At the r2SCAN+rVV10 level, the reaction O-Y(C5H5)2* + H2O → O-Y(C5H5)(OH)* + CpH (co-reactant's ligand exchange; following O-H* + YCp3 → O-Y(C5H5)2* + CpH; the grafted Y is bonded to one O and one OH of the surface) on (101) surface of α-cristobalite SiO2 with 4.9 Q³ silanols per nm² (1.63 nm² supercell) shows a slab HOMO energy vs. vacuum before reaction of -5.62 eV, a position of the initial slab's lowest empty electronic state relative to E_vac of -1.59 eV, an outward dipole moment of the cell at the transition state relative to the unreacted surface of 0.72 e Å and a TS partial charge on the reacting Y atom (Hirshfeld partitioning) of 0.76 e. According to r2SCAN, F at an interstitial site in ZrSi2 [#63] (energetically preferred site, F with 1 Si and 1 Zr neighbors, referenced to F2 gas) (remark: not checked against measurements) has a heat of solution without zero-point correction of -0.93 eV and a ZPE-corrected solution energy of -0.89 eV. At the r2SCAN+rVV10 level, one N2 molecule in a-Sc2O3 (at one cell's bottleneck, in a ring of 4 Sc and 4 O atoms, centred 1.6 Å from the nearest atom of the undisturbed glass, closest contact N to O 2.10 Å, at the transition state) (remark: a learned potential made the glass; bonds of the glass change; for the intact gas, which may also react with the glass; a lower path may be missing) shows an overall charge on the molecule by Bader partitioning of -0.30 e, an intramolecular bond length of 1.137 angstrom, a largest single-atom displacement of the glass network of 0.77 angstrom and an E_strain (glass) of 2.70 eV. At the B3LYP-D4/C-PCM level, the second intermediate in the aqueous cleavage of the Ge-N bond of GeF3-NH2 (a cluster model of the oxidised surface of a nitride of Ge) by water (3 further explicit waters, in pure water, associative path; at this point: adduct) shows a Ge-N bond distance (bond to the leaving group) of 1.861 angstrom, a new-bond length d(Ge–O) of 1.800 angstrom and a ∠(new ligand–central atom–leaving group) of 122 °. According to r2SCAN, a •N≡Ga3 dangling bond with an added F, near the interface of Si3N4 on polar-face Al0.25Ga0.75N (distance from interface 2 1.0 Å, within Al0.25Ga0.75N, (000-1) N-face in contact with Si3N4) (remark: one site in one model; a lower structure may be missing; the passivant doesn't stay bonded at the defect; the defect moves or rebonds away from this site; a nearby site is lower; a lower state of another sort isn't counted; its depth differs with its charge; the same calculation in HSE06 missed its lab check) has a (0/-1) charge transition level above the VBM of Al0.25Ga0.75N of 0.47 eV. At the PBEsol on r2SCAN geometries level, one impact of a neutral 15 eV Ar atom on Cl/Si(100) at a coverage of 10.2 atoms/nm² (starting from the clean p(2×2) buckled-dimer surface) (polar angle 0°, aim offset 0.1 Å from the middle of the largest open gap between the top atoms, incoming line 0.29 Å from Cl (1.1 Å below top) and 0.60 Å from Si (3.0 Å below top), 0 K substrate) (remark: not checked against measurements; one trajectory, not a mean) shows a net energy change of the relaxed slab plus any departed species at rest, relative to the pristine slab and the free projectile of 2.22 eV. According to r2SCAN on r2SCAN+rVV10 geometries, one Kr atom in a-ZrSiO4 (lowest-energy interstitial site of one cell, centre 2.37 Å from the nearest pristine host atom, shortest contact with the host Kr···O 2.79 Å) (remark: not checked against measurements; a learned potential made the glass) has a dissolution energy (referenced to the free gas, negative if favorable) of 0.91 eV. At the r2SCAN ΔSCF on r2SCAN+rVV10 geometries level, an O atom (bonded to H and C) of intact adsorbed acetylacetone (enol) on 4H-SiC slab with a bare (11-20) face (adsorbate coverage of 0.93 per nm²) (remark: at best metastable, as a reacted form is lower) shows an O 1s binding energy (referenced to the vacuum level of the adsorbate-free surface, calibrated to one measured line) of 536.93 eV. According to rev-vdW-DF2, AlH3(N(CH3)3) adsorbed on Al-terminated θ-CuAl2(001) precovered with 2.2 Me-amd per nm² (1.83 nm² cell, Me-amd: N,N'-dimethylacetamidinate) (remark: the layer has a lower arrangement that the search missed) has a q_Bader(ads) of -0.72 e, an adsorbate-induced work function change of -0.18 eV and an ω_max of the adsorbate (harmonic) of 3045 cm⁻¹. According to HSE06, an I substitutional on Sb in AlGaSb2 [#115] (alloy with ordered site occupancies) has a dNN(I–Al) at q = 0 of 2.78 angstrom and a Δr(I) from the lattice site, q = 0 of 0.08 angstrom. According to HSE06, the N-for-O substitution in amorphous Ga-Zn oxide with 2 Ga to every 1 Zn (O site, d(Ga–O) = 1.82, 1.95 Å and d(Zn–O) = 1.98 Å in the defect-free cell) (remark: a learned potential made the glass; not checked against measurements, and a related check on crystals missed; one site in one model) has a reaction energy for filling the oxygen vacancy with ½N2 (charge state 0 → -1, Fermi level at the CBM, negative if favorable) of -0.20 eV and a reaction energy for filling the oxygen vacancy with ½N2 (charge state +2 → -1, Fermi level at the CBM, negative if favorable) of -1.04 eV. According to RPBE//r2SCAN+rVV10, the reaction O-H* + SnBr4 → O-SnBr3* + HBr (first ligand exchange) on amorphous InGaZnO4 with 6.9 OH per nm² (1.16 nm² cell) (remark: not checked against measurements; one patch of a glass that a learned potential made; other bonds change too) has a ΔE from infinitely separated reactants to infinitely separated products of 0.75 eV, an energy of the adsorbed products relative to the separated reactants, prior to desorption of 0.75 eV and a volatile by-product desorption energy of -0.01 eV.